Simulation summary

Crystal, Space group, Functional, Remark, Formation enthalpy [eV per atom]
CdPb2Se2Te, "P-3m1, trigonal", PBEsol, -, -0.4
Ag2TeI4, I4/m, SCAN+rVV10, doubtful: it includes the strain energy of another functional's geometry, -0.3